Computed values

PET-OMAD-S (machine-learned potential) gives a (100) slab of cobalt nickel silicide (Co2NiSi6) (space group I4/mmm) (film thickness 7.5 Å) an E_surf of 1.83 J m-2. DFT (PBE) gives the (001) surface of GeSiN2O (space group P21) (9.6 Å film) (remark: doubtful: it includes the strain energy of another functional's geometry) an E_surf of 1.50 J m-2. DFT (PBE) predicts that a CoSbO4(100) slab (space group I-4m2) (film thickness 3.9 Å) has an E_surf of 0.74 J m-2. PET-OMat-S (machine-learned potential) gives a (010) slab of iron nickel boride (FeNiB2) (space group P2_1/m) (film thickness 9.0 Å) an E_surf of 2.81 J m-2. PW91 gives a (100) slab of Au3CuSn4 intermetallic (space group C2/m) (film thickness 5.5 Å) an E_surf of 0.90 J m-2. SevenNet-l3i5 (machine-learned potential) predicts that an ordered W0.6Mo0.4(010) slab (space group Fmmm) (film thickness 6.7 Å) has an E_surf of 2.83 J m-2. Experiment gives In (I4/mmm) a mean surface energy of 0.63 J/m² (generally measured just below the melting point). DFT (PBEsol) gives an In(001) slab (space group Im-3m) (film thickness 5.6 Å) an E_surf of 0.54 J m-2. PET-OMat-S (machine-learned potential) gives a (10-10) slab of zirconium titanium nitride (ZrTi2N3) (space group P-3m1) (film thickness 8.0 Å) an E_surf of 2.42 J m-2. DFT (PBEsol) gives a (010) slab of TiTaAl4 intermetallic (space group Amm2) (film thickness 7.8 Å) an E_surf of 1.96 J m-2. DFT (PBE) predicts that the (001) surface of scheelite-type LuVO4 (space group I41/a) (8.2 Å film) (remark: doubtful: it includes the strain energy of another functional's geometry) has an E_surf of 0.59 J m-2. DFT (PBE) predicts that a (11-20) slab of lanthanum yttrium lutetium oxide (La2YLuO6) (space group P3m1) (film thickness 5.7 Å) has an E_surf of 1.06 J m-2. DFT (PBEsol) predicts that an ordered Ta0.25Nb0.75N(100) slab (space group Imm2) (film thickness 5.9 Å) has an E_surf of 3.23 J m-2.